First-principles data

- Bi2 Hf3 Zn1 Zr3 [P31m], neutral Hf on the Bi site, 27-atom supercell: r2SCAN+SOC D(E) averaged from about 0.4 eV below to about 0.4 eV above E$_F$ 0.676 states/eV per atom
- Bi1 O2 Y2 [I4/mmm], S atom occupying an O lattice site, 1 out of 10: LDA D(E) averaged from about 0.4 eV below to about 0.4 eV above E$_F$ 0.140 states/eV per atom